First-principles data

Q: What does PBEsol give for AgGaSeTe in P3m1?
A: The density of states within about 0.2 eV of the Fermi level is 0.367 states/eV per atom and the mean Fermi velocity is 6.468 10⁵ m/s.